First-principles data

| Formula | Symmetry | Theory | Formation energy [eV/atom] |
|---|---|---|---|
| orthorhombic ordered Ga0.5Al0.5Sb | C222 | HSE06 hybrid DFT | 0.03 |
| tetragonal Y3ScAg2 | P4/mmm | PET-MAD-S 1.6 (machine-learned potential) | -0.19 |
| NbRuCu | I4mm | r2SCAN+D3(BJ)-ATM | -0.11 |
| hexagonal V3Zn3Al | P63/m | r2SCAN meta-GGA | -0.10 |
| Cu4Ni2InSn | Imma | r2SCAN meta-GGA | -0.02 |
| Sr2LuNbO6 double perovskite | - | MACE-MPA-0 (machine-learned potential) | -3.27 |
| chalcopyrite CuAlSe2 | - | PET-OMAD-S (machine-learned potential) | -0.60 |
| tetragonal Zr4RhGe | I422 | DFT (PBEsol) | -0.66 |